At the HSE level, a V_Sc (q = 0) center (site 2 of 3) in Sc5GaN6 (Pmmm) (simulation box of 48 atoms) (remark: doubtful: the moment doesn't fit the electron count, so bands are partly filled on this k-mesh) shows a calculated widest gap near the Fermi level of 1.511 eV, a calculated gap between filled and empty levels of 0.000 eV, a net spin moment of the cell of 0.750 μB and a largest spin moment on one atom of 0.142 μB.

According to M06-2X, an Al_Ga (q = 0) center in Sc3GaAl2N6 (P-3m1) (simulation box of 48 atoms) has a calculated widest gap near the Fermi level of 4.904 eV and a calculated gap between filled and empty levels of 4.904 eV.

According to DD-RSH-CAM, a Pt_Ag center (10-fold site) in SrAgO2 (C2/m) (substituted fraction x = 1/6) (remark: doubtful) has a calculated widest gap near the Fermi level of 1.190 eV.

According to HSE, a V_Cl (q = 0) center (site 2 of 2) in K2TlCl3 (Immm) (simulation box of 30 atoms) has a calculated widest gap near the Fermi level of 3.110 eV, a calculated gap between filled and empty levels of 0.946 eV, a net spin moment of the cell of 1 μB and a largest spin moment on one atom of 0.146 μB.